Computed values

decomposition of surface-bound MoO<sub>2</sub>Cl<sub>2</sub> to surface-bound MoOCl<sub>2</sub> and O on Mo(110) already carrying 6.2 O adatoms per nm², supercell area of 1.12 nm²
functional: harmonic transition-state theory on rev-vdW-DF2
remark: this method missed its lab check on clean surfaces' barriers; the layer rearranges into a higher form than its reference, and a lower one may exist; an adsorbed state may be short-lived; it may split as it lands
log10 of the forward rate constant in s⁻¹ (200 °C): 6.4
log10 of the forward rate constant in s⁻¹ (300 °C): 7.5
log10 of the forward rate constant in s⁻¹ (400 °C): 8.4